Simulation summary

Compound  Space group  System  Theory  Result
Mg3CdZn2S6  Pm  -  GGA-PBE  electron effective mass m* 0.20 m_e
EuPd2Ge2  No. 129  +1.5% biaxial strain in the (110) plane, other dimensions held  GGA-PBE  nearest-neighbor distance averaged over all atoms 2.710 Å; minimum first-shell distance around Eu 3.318 Å; maximum distance from Eu to its first-shell neighbors 3.438 Å